DFT results

We ran r²SCAN on Sn_Sb in RbKNaSb (space group F-43m, #216) (substituted fraction x = 1/8) and found that its total spin moment m_s of the cell is 1 μB and its maximum local spin moment is 0.448 μB.

We ran rigid-ion Morse (force field) on BaSr₂Mg₃O₆ (space group C2, #5) and found that its speed of sound (shear waves, polycrystal) is 2.373 km s⁻¹ and its elastic Debye temperature θ_D is 314.2 K.

We ran PET-MAD-S 1.6 (machine-learned potential) on AgPd₃Au₂Sn₈ (space group Pm, #6) and found that its formation enthalpy is -0.2 eV/atom.

When Mg₂Zn₃S₄Se (space group I-4m2, #119) is calculated with GGA-PBEsol, the m_e* is 0.19 m₀.

We ran GGA-PBEsol on Au_Hg (site 1 of 2) in ordered Cd₀.₅Hg₀.₅Se (space group P1, #1) (substituted fraction x = 1/8) and found that its energy of substitution is 1.2 eV.

When a (100)-oriented Y₃Ge₂ surface (space group P4/mbm, #127) (slab thickness = 3.8 Å) is calculated with r²SCAN, the avg. NN distance r_NN is 2.788 Å, the vertical distance between the film's topmost and bottommost nuclei is 2.707 Å and the smallest interatomic separation is 2.559 Å.

When the (010) surface of WCo5Pt6 (space group Cmmm) (5.7 Å film) is calculated with GGA-PBEsol, the E_vac − E_F is 5.1 eV.

When NpBr₃ (space group P6₃/m, #176) is calculated with r²SCAN, the net spin moment is 1.0 μ_B/atom.

We ran r²SCAN on a (100)-oriented ScRuCoP₂ surface (space group I-4m2, #119) (slab thickness = 7.6 Å) and found that its surface energy per unit area is 2.0 J m-2.

We ran r²SCAN on Re_Ge in cristobalite-like GeSe₂ (space group I-42d, #122) (substituted fraction x = 1/10) and found that its total spin moment m_s of the cell is 0.998 μB and its maximum local spin moment is 0.659 μB.

We ran DD-r²SCANH on Bi₂Ge₃O₉ (space group P6₃/m, #176) and found that its calculated maximum bandgap in the neighbourhood of the Fermi energy is 5.747 eV and its calculated gap between the highest occupied and lowest unoccupied levels is 5.747 eV.

When a neutral Bi interstitial in CaSn2Bi2 (space group Cmcm) (30-atom cell) is calculated with GGA-PBEsol, the DOS within ~0.4 eV of E_F is 0.519 states/eV per atom.